Calculated properties

compound	case	functional	remark	result
gaseous S3	name: trisulfur	PBE0-D3(BJ)//ωB97X-D3(BJ)	this method's mean absolute error is over its lab check's limit	EA (adiabatic) 2.53 eV
gaseous Sc(SiH3)2	name: bis(silyl)scandium	ωB97M-V//ωB97X-D3(BJ)	not checked against measurements; a ground state's spin is unsure; spin-contaminated	EA (adiabatic) 1.45 eV
gaseous AlMe2(thf)	name: dimethyl(tetrahydrofuran)aluminium	ωB97M-V//ωB97X-D3(BJ)	not checked against measurements	electron affinity (adiabatic, anion in loosely held pieces) 0.41 eV
gaseous AlH	name: aluminium monohydride	CCSD(T)//ωB97X-D3(BJ)	not checked against measurements; more diffuse functions might bind the anion more	EA (adiabatic) 0.21 eV; anion vertical electron detachment energy (VEDE) 0.20 eV
gaseous Si(CH2Ph)F3	name: (benzyl)trifluorosilane	ωB97M-V//ωB97X-D3(BJ)	the ion is at best metastable	EA (adiabatic) -0.64 eV
gaseous Si(OMe)3(O2CH)	name: (formato)trimethoxysilane	B2GP-PLYP-D3(BJ)//ωB97X-D3(BJ)	not checked against measurements; the ion is at best metastable	EA (adiabatic) -0.49 eV; anion vertical electron detachment energy (VEDE) 1.97 eV
gaseous W(iPr)Cl5	name: pentachloro(isopropyl)tungsten	ωB97M-V//ωB97X-D3(BJ)	not checked against measurements; far from the other functionals	EA (adiabatic) 3.90 eV; anion vertical electron detachment energy (VEDE) 4.16 eV
gaseous SiH2FCl	name: chlorofluorosilane	r2SCAN-D4//ωB97X-D3(BJ)	this method's mean absolute error is over its lab check's limit; the ion is at best metastable	EA (adiabatic) 0.00 eV
gaseous SnCl(OtBu)	name: (tert-butoxo)chlorotin	ωB97M-V//ωB97X-D3(BJ)	not checked against measurements	EA (adiabatic) 1.12 eV
gaseous VBr	name: vanadium monobromide	CCSD(T)//ωB97X-D3(BJ)	not checked against measurements; a ground state's spin is unsure	EA (adiabatic) 1.32 eV; anion vertical electron detachment energy (VEDE) 1.39 eV
gaseous AlH2(NEtMe)	name: (ethylmethylamido)dihydridoaluminium	r2SCAN-D4//ωB97X-D3(BJ)	not checked against measurements; the ion is at best metastable	EA (adiabatic) 0.14 eV; anion vertical electron detachment energy (VEDE) 0.72 eV
gaseous CH2SiH3	name: silylmethyl radical	r2SCAN-D4//ωB97X-D3(BJ)	this method's mean absolute error is over its lab check's limit	EA (adiabatic) 0.86 eV